Simulation summary

* Eu₃Ag₂In₉ [Immm, orthorhombic]: r²SCAN mean Bader charge (Eu) 1.25 e, mean Bader charge (Ag) -0.44 e, mean Bader charge (In) -0.32 e
* Li4InF7 [F-43m]: r²SCAN mean Bader charge (Li) 0.91 e, mean Bader charge (In) 2.21 e, mean Bader charge (F) -0.84 e
* C₆H₁₆GeI₂P₂ [P1̄, triclinic]: r2SCAN+rVV10 mean Bader charge (Ge) 0.62 e, mean Bader charge (C) -0.69 e, mean Bader charge (P) 1.76 e, mean Bader charge (H) 0.07 e, mean Bader charge (I) -0.58 e
* ordered Zr₀.₇₅Ti₀.₂₅Se₂ [R3̄m, rhombohedral]: r2SCAN+rVV10 mean Bader charge (Zr) 2.02 e, mean Bader charge (Ti) 1.75 e, mean Bader charge (Se) -0.98 e
* Tl₅Np₂Cl₁₂ [P1, triclinic]: r2SCAN+U mean Bader charge (Tl) 0.76 e, mean Bader charge (Np) 2.22 e, mean Bader charge (Cl) -0.69 e
* C14H10BrF3O4 [P-1]: r2SCAN+rVV10 mean Bader charge (C) 0.44 e, mean Bader charge (H) 0.08 e, mean Bader charge (O) -1.19 e, mean Bader charge (Br) -0.17 e, mean Bader charge (F) -0.68 e
* Sc₃MnSi₃ [C2/m, monoclinic]: r²SCAN mean Bader charge (Sc) 1.49 e, mean Bader charge (Mn) -0.09 e, mean Bader charge (Si) -1.46 e
* SrMn(SeO₃)₂ [P2₁/c, monoclinic]: r2SCAN+U mean Bader charge (Sr) 1.69 e, mean Bader charge (Mn) 1.56 e, mean Bader charge (Se) 2.04 e, mean Bader charge (O) -1.22 e